First-principles data

Calculations on a (11$\bar{2}$0) slab of Ti$_{2}$NO (#166) (4.5 Å thick film) with PBEsol yield a surface formation energy of 2.54 J/m².
Calculations on a (11$\bar{2}$0) slab of CdInAlO$_{4}$ (#160) (5.0 Å thick film) with PW91 (remark: doubtful: it includes the strain energy of another functional's geometry) yield a surface formation energy of 1.04 J/m².
Calculations on the (001) surface of LuNi4As2 (P42/mnm) (9.3 Å film) with PBE (remark: doubtful: it includes the strain energy of another functional's geometry) yield a surface formation energy of 1.52 J/m².
Calculations on a (110) slab of ordered Ge$_{0.5}$Si$_{0.5}$O$_{2}$ (#109) (8.6 Å thick film) with LDA (remark: doubtful: it includes the strain energy of another functional's geometry) yield a surface formation energy of 1.43 J/m².
With PBE, we obtain for a (11$\bar{2}$0) slab of ordered ZnS$_{0.25}$Se$_{0.5}$Te$_{0.25}$ (#156) (10.2 Å thick film) a surface formation energy of 0.18 J/m².
Calculations on the (110) surface of Pb4SSe3 (P4/mmm) (15.1 Å film) with PBE (remark: doubtful: it includes the strain energy of another functional's geometry) yield a surface formation energy of 0.24 J/m².
With PBE+D3(BJ), we obtain for a (11$\bar{2}$0) slab of ordered Cd$_{0.5}$Zn$_{0.5}$S (#160) (5.9 Å thick film) (remark: doubtful: it includes the strain energy of another functional's geometry) a surface formation energy of 0.60 J/m².
With MACE-MPA-0 (machine-learned potential), we obtain for a (010) slab of BiVN$_{2}$F$_{2}$ (#65) (3.8 Å thick film) a surface formation energy of 0.35 J/m².